- Ag2InTe4Y (I-4): LDA lattice constant a 6.383 Å, lattice constant c 13.07 Å, density 5.800 g/cm³, mean distance to the nearest neighbour 2.756 Å
- Ba2CaWO6 (I4/m), +1.2% biaxial strain in the (110) plane: PBE (remark: doubtful) hole mass (harmonic mean over directions) 5.804 m_e
- NbO3Pb (Pm-3m): SevenNet-l3i5 (machine-learned potential) longitudinal speed of sound in a polycrystal 5.470 km/s, transverse speed of sound in a polycrystal 2.732 km/s, elastic Debye temperature 379.1 K
- LaAuO2 (R-3m): MACE-MPA-0 (machine-learned potential) formation energy -2.35 eV per atom